Calculated properties

formula, symmetry, case, functional, result, expt.
Al2B2N3Sb, Cm, -, DFT (PBEsol), crystallographic density D_x 3.660 g/cm^3; average distance from each atom to its closest neighbor 1.685 Å; lattice parameter a 16.50 Å; unit-cell edge length b 2.679 Å; unit-cell parameter c 4.942 Å; interaxial angle β in the conventional cell 96.08 deg, -
S2Sb2Te, I4/mmm, -, DFT (PBEsol), lowest zone-centre optic mode frequency (negative when imaginary) -63.30 cm-1, -
Ba2O6RuSc, Fm-3m, -, DFT (PBEsol), total magnetic moment per atom 0.28 μ_B/atom, -
cubic SRO, -, -, r2SCAN meta-GGA, total magnetic moment per atom 0.41 μ_B/atom, "SrRuO3 (orthorhombic perovskite, Pnma): saturation moment per atom 0.28 μB"
Mg3Si2GeN6, P31m, -, MACE-MPA-0 (machine-learned potential), volume 11.5 Å³/atom, -
CuMn3Zn4, Cmmm, -, SevenNet-l3i5 (machine-learned potential), volume 13.5 Å³/atom, -
silicon dioxide, C2, -, revPBE, conduction-band effective mass 1.62 m_e, "SiO2 (amorphous): electron mass 0.5 m_e (film, tunnelling effective mass, thermally grown thin oxide, Fowler-Nordheim tunnelling)"
TiNbN2, P4/mmm, -1.6% biaxial strain in the (001) plane, optB86b-vdW, volume 9.9 Å³/atom, -